crystal, case, theory, Bader charge of the reacting Al atom at the transition state [e], Bader charge of the reacting C atom at the transition state [e], Bader charge of the reacting H atom at the transition state [e]
"hydroxylated α-Al2O3(0001), with 15.3 bridging OH per nm²", "reaction O-AlMe(OiPr)* + H2O2 → O-Al(OMe)(OiPr)* + H2O (oxidant's insertion; following O-H* + AlMe2(OiPr) → O-AlMe(OiPr)* + CH4; the grafted Al is bonded to one O and one OH of the surface), 1.37 nm² cell", r²SCAN+rVV10, 2.58, -0.41, 0.61